DFT results

TaPtCu4 (#216) by PET-OMAD-S (machine-learned potential) -> formation energy -0.23 eV atom⁻¹
Ag2SbAsSe2 (Pmn21) by r²SCAN -> reflectance (589 nm) 34.66 %, extinction coefficient at 589 nm 1.062, refractive index at a wavelength of 193 nm 1.980, extinction coefficient at 193 nm 1.633
MgZrTiO5 (Cmc21), Nb substituting for Ti, 1 in 6 by r²SCAN (remark: doubtful) -> largest on-site spin moment 0.225 μB
BaCa2RuFe2O9 (P3m1) by r2SCAN+rVV10 -> electronic DOS in a window of about ±0.4 eV centered on the Fermi energy 0.185 states/eV per atom, DOS spin polarization near EF -3.78 %, largest on-site spin moment 3.453 μB
ZrPdSb (#62) by HSE -> electronic DOS in a window of about ±0.4 eV centered on the Fermi energy 0.362 states/eV per atom
Hf8Mo3WPb4 (I4/mmm) by PET-OMat-S (machine-learned potential) (remark: doubtful: it relaxed to a cell whose proportions differ from the given one's by over 8%) -> polycrystalline transverse sound velocity 1.660 km s⁻¹, Debye temperature from elastic wave velocities 200.7 K
PtS2O8 (C2/m) by r2SCAN+D3(BJ) -> unit-cell parameter a 9.599 angstrom, unit-cell edge length b 6.705 angstrom, length of lattice vector c 4.546 angstrom
As2PS6 (#162) by rev-vdW-DF2 -> electronic DOS in a window of about ±0.4 eV centered on the Fermi energy 0.308 states/eV per atom, VRH shear modulus G 13.88 GPa, polycrystalline Young's modulus (Hill) 36.18 GPa, highest Γ-point phonon frequency of the simulation cell 431.9 1/cm, ν_VRH 0.304
(11-20) Ba2AuP surface (#160), thickness t = 4.6 Å by HISS+SOC -> calculated energy gap 1.72 eV
(100) BaPtZn3 surface (#107), thickness t = 6.6 Å by HSE -> WF 3.23 eV
(100) Ba3Pd2Ga2 surface (#71), thickness t = 4.3 Å by r²SCAN -> surface energy per unit area 0.58 J m-2
Ag2TeS (Cmc21), (100) surface, 8.9 Å film by r²SCAN -> calculated energy gap 1.11 eV
(001) Ba2PdO3 surface (#71), thickness t = 6.6 Å by r²SCAN -> mean nearest-neighbour distance 2.283 angstrom, geometric slab thickness excluding atomic radii 4.112 angstrom, smallest interatomic separation 2.052 angstrom
TaWSe4 (Pmma), neutral W vacancy, 24-atom cell by optB88-vdW (remark: doubtful: the cells may differ in a second way, such as a distortion that only some of them made, so their differences needn't come from the stated change) -> electronic DOS in a window of about ±0.4 eV centered on the Fermi energy 0.413 states/eV per atom
(010) NiSiSe surface (#29), thickness t = 11.4 Å by HISS -> calculated energy gap 0.70 eV
(101) Ca3La4 surface (#139), thickness t = 3.7 Å by r2SCAN+D3(BJ)+SOC (remark: doubtful: the cells may differ in a second way, such as a distortion that only some of them made, so their differences needn't come from the stated change) -> WF 2.85 eV
AgNCO (#11), substitutional Cd on the Ag site (Cd(Ag)), substitution level 1/8 by r2SCAN+D3(BJ) -> unit-cell parameter a 3.352 angstrom, unit-cell edge length b 6.274 angstrom, length of lattice vector c 5.734 angstrom, average bond length at the dopant site (2 nearest neighbors) 2.227 angstrom, relative change in volume per atom -2.276 %
Li2HCl (R-3m), (11-20) surface, 5.0 Å film by HSE06@PBE -> E_vac − E_CBM 1.50 eV
InGaAsSb (#115), neutral antisite Ga on the In sublattice (Ga(In)), vs. pure elements, 32 atoms/cell by r²SCAN -> formation enthalpy -0.03 eV
Na2ThF6 (#162) by PET-MAD-S 1.6 (machine-learned potential) -> formation energy -3.80 eV atom⁻¹
LaHS2 (P21/m), (100) surface, 15.6 Å film by BLYP -> E_vac − E_CBM 2.77 eV
CaNiSi3 (#107) by GGA-PBEsol -> electronic DOS in a window of about ±0.4 eV centered on the Fermi energy 0.281 states/eV per atom
In5AsSb4 (Cm), neutral Sb vacancy (site 1 of 4), 30-atom cell by HSE -> calculated largest gap near EF 0.363 eV, calculated highest occupied to lowest unoccupied eigenvalue gap 0.000 eV
InHBr (#12), neutral native In interstitial (In(i)), vs. pure elements, 36 atoms/cell by DFT-LDA (remark: doubtful: it includes the strain energy of another functional's geometry) -> formation enthalpy 1.01 eV